Calculations on Cu on B's site in BN (F-43m) (net spin 3 μB at charge +1 and 2 μB at charge 0) with DD-r²SCAN yield an offset ΔQ of the potential energy curve minima for charge states +1 and 0 of 0.68 amu^½ Å and a largest shift in atomic position between the relaxed +1 and 0 charge states of 0.06 Å.

With one-shot HSE06 on r²SCAN+rVV10 orbitals and geometries, we obtain for a free-standing (011) film of 8 cation layers cut from polar orthorhombic (Pca21) Hf0.5Zr0.5O2 (polar axis c, Hf and Zr in alternate planes, with 2 H2O taken up on each face per 37 Å² cell) (remark: the same calculation in r2SCAN+rVV10 missed its lab check; includes the effect of the field from its faces' net charge; the bare film is only metastable; it may have no barrier to the lower form; only metastable) an energy of adsorption on the initially bare film, per H2O (negative when energetically favoured) of -1.502 eV.

With PBEsol on HSE06 geometries, we obtain for Na on Mg's site next to Ti on Mg's site in MgO (Fm-3m) (charge 0, spin 1/2, about Cs symmetry, nucleus: Ti with 6 O at 1.98 to 2.12 Å, part of the defect and with the most spin) (remark: transition-metal guests' couplings missed their lab check; much of the isotropic part may be the PAW potential's error; the orbital term is left out, and may be large) a ⁴⁷Ti Fermi contact term a_iso of 34.5 MHz.

Calculations on a Zn atom (bonded to 4 O; 3.27 Å from the defect) at interstitial H (charge -1; as a hydroxyl; nearest metals In at 2.7 Å, Zn at 2.7 Å, Ga at 2.8 Å, Zn at 2.8 Å and Zn at 3.3 Å) in a-InGaZnO (In:Ga:Zn = 5:1:6) with r2SCAN meta-GGA (remark: not checked against measurements; a learned potential made the glass; it may ionize in a larger cell; metals trap two of the electrons, and in HSE06 such forms are almost never as stable as charge +1; without the cell's charged background, about 0.2 eV higher per unit of positive charge; with the core hole its sign may differ) yield a Zn 1s BE shift (initial state only) vs. mean Zn BE of the defect-free film of 0.03 eV and an initial-state ΔBE(Zn 1s) vs. the same atom without the defect of 0.09 eV.